Calculations on Li₃TbEr₂Se₆ (space group C2/m) with r2SCAN meta-GGA yield an electron effective mass m_n* (density of states) of 1.2 m₀, an effective density of states in the conduction band at 300 K of 3.1e+19 cm⁻³, an energy offset of the second conduction band from the first of 0.57 eV, a valence-band hole effective mass of 0.77 m₀, a valence band DOS mass of 2.2 m₀ and a VB effective density of states at 300 K of 8.1e+19 cm⁻³.
Calculations on BaSr₅O₆ (space group C2/m) with r2SCAN meta-GGA yield a Ba-site V_zz of 1.41 ×10²¹ V/m², an electric field gradient asymmetry η at the barium nucleus of 0.46, a magnitude of C_Q(Ba) of 8.03 MHz and a maximum barium nuclear quadrupole resonance (NQR) frequency of 4.16 MHz.
With r2SCAN meta-GGA, we obtain for Ba₅Sn₄ (space group C2/m) a Drude plasma frequency of 0.87 eV, an rms electron group velocity at E_F of 2.64 ×10⁵ m/s, a product of resistivity and mean free path of 192 ×10⁻¹⁶ Ω m², a minimum plasma energy ħω_p of 0.65 eV, a maximum plasma frequency of 1.05 eV and a figure of merit ρλ along the optimal transport axis of 143 ×10⁻¹⁶ Ω m².
With HSE06 hybrid DFT, we obtain for SrAg₂BiF₈ (space group P-1) a calculated smallest valence-to-conduction band separation at the same k-point of 0.16 eV.
With HSE06 hybrid DFT, we obtain for K₂SnS₃ (space group P-1) a calculated smallest valence-to-conduction band separation at the same k-point of 3.38 eV, a calculated band gap including spin-orbit coupling of 3.38 eV and a calculated minimum direct band gap with spin-orbit coupling of 3.38 eV.
Calculations on Ca2Ga2Se2S3 (space group P-3m1) with r2SCAN+rVV10 yield an effective mass of electrons of 0.19 m₀.
Calculations on C₁₃H₁₆N₂O₃Pd (space group P-1) with r2SCAN+rVV10 yield a calculated smallest valence-to-conduction band separation at the same k-point of 3.06 eV.
With r2SCAN meta-GGA, we obtain for BeZnSn2As4 (space group I-42m) an elastic shear modulus of 40.6 GPa, a Young's modulus of elasticity of 101 GPa, a Poisson coefficient of 0.24, a density of 5.35 g/cm3, a K of 65.9 GPa and an A_U of 0.45.